Fe2Co3PtNi6 [Pm], -2% biaxial strain in the (010) plane
functional: SevenNet-0 (machine-learned potential)
energy relative to the unstrained cell: 5.054 meV/atom
mean in-plane stress, positive in tension: -3.716 GPa